DFT results

Crystal & Symmetry & Functional & Result \\
\hline
Cu₂ZnSnS₄ & #111 & DFT-r2SCAN & root mean square atomic displacement (S, ∥ c, 298 K) 0.092 angstrom; root mean square atomic displacement (S, ⊥ c, 298 K) 0.094 angstrom \\
Tl-1212 TlBa₂YCu₂O₇ & - & DFT-r2SCAN & hull distance 0.0 meV atom⁻¹; cohesive energy per atom 4.98 eV per atom; density 7.21 g/cm^3; formation energy with SOC -2.059 eV per atom \\